MgZn6O7 (C2/m), +1.2% uniaxial strain along [010] / DFT (PBEsol) / volume 9.7 Å³ per atom
AuBiSSe (No. 160), P = 3 GPa / DFT-LDA / calculated band gap 0.81 eV
Ta2WCN2 (Pm), +1.2% uniaxial strain along [001] / DFT (PBEsol) / density of states within about 0.2 eV of the Fermi level 0.148 states/eV per atom
V10Ge3Si3 (Fmm2) / DFT (PBE) / lattice constant a 4.814 Å / lattice constant b 13.38 Å / lattice constant c 13.43 Å